DFT results

Q: What does AM05 give for a neutral Ti-on-Ta antisite in K3TiTa2O9 in P-3m1 (30-atom cell)?
A: The mean density of states in a window of roughly ±0.4 eV centred on E_F is 0.452 states/eV per atom.

Q: What does PET-OMat-S (machine-learned potential) give for Co3Ag2 in P3m1, No. 156?
A: The Voigt–Reuss–Hill shear modulus is 41.61 GPa, the E_VRH is 113.1 GPa, the C11 is 219.9 GPa, the C12 is 123.3 GPa, the C13 is 80.10 GPa and the C33 is 205.8 GPa.

Task: estimate the r²SCAN+SOC result for ordered Hf2.5Ti0.5CN2 in P-3m1, No. 164.
Answer: mean density of states in a window of roughly ±0.4 eV centred on E_F 0.251 states/eV per atom

Q: What does r²SCAN+D3(BJ) give for Mg2AlGaTe2Se3 in C2/m, No. 12?
A: The volume per atom is 25.3 Å3/atom.